Simulation summary

formula, symmetry, functional, result
tetragonal LaMg₂Si₂, "I4/mmm, #139", r²SCAN, real permittivity ε′ at 633 nm 5.3; absorptive part ε2 of the complex permittivity for 633 nm light 17
monoclinic Tl₂CdNp₃O₁₂, "C2/m, #12", r²SCAN+U, saturation magnetization 0.035 T
tetragonal TaVGe, "P4/nmm, #129", r²SCAN, average volume per atom 15.2 A^3/atom
post-perovskite CaPtO₃, -, r²SCAN, EFG tensor eigenvalue Vzz for Ca 1.25 ×10²¹ V/m²; EFG asymmetry (Ca) 0.78; absolute value of eQV_zz/h at the calcium nucleus 1.23 MHz; highest pure quadrupole resonance frequency of calcium 0.247 MHz